First-principles data

CdHg2S2Se [Cmc21], P substituting for S, 1 in 12 by r2SCAN-L (remark: doubtful: it includes the strain energy of another functional's geometry) → substitution energy E_sub 1.68 eV
Sc3Pd7 [P-1, triclinic], Co(Pd) (site 4 of 4), 1 out of 21 by PBEsol → a-axis lattice constant 4.000 Å, b lattice parameter 5.550 Å, c 7.496 Å, average nearest-neighbor distance at the 12-coordinate dopant site 2.755 Å, volume change per atom -0.723 %
auricupride (AuCu3), In(Cu), x_In = 16.7% by r2SCAN+SOC → density of states within about 0.4 eV of the Fermi energy 0.282 states/eV per atom
SrMgAu (001) surface [Pnma, orthorhombic], film thickness 17.8 Å by MS1 → density of states within about 0.2 eV of the Fermi energy 0.560 states/eV per atom
Ca2RhN2 [I4/mmm, tetragonal], neutral V(Ca), pure-element reservoirs, 25-atom supercell by HSE06 (remark: doubtful: it includes the strain energy of another functional's geometry) → defect formation enthalpy ΔHf 4.13 eV
Ti2Sn (001) surface [I4/mmm, tetragonal], film thickness 9.0 Å by LDA → surface energy σ 2.99 J m-2
WRu2Zn [P4/mmm, tetragonal] by HISS → density of states within about 0.2 eV of the Fermi energy 0.376 states/eV per atom, average Fermi velocity 4.275 10⁵ m/s
AgCo2GaF8 [Cmmm, orthorhombic], Pb(Ag), 1 out of 4 by r2SCAN+rVV10 (remark: not the ground state) → net spin magnetisation per cell 23 μB, highest spin magnetic moment among all atomic sites 2.594 μB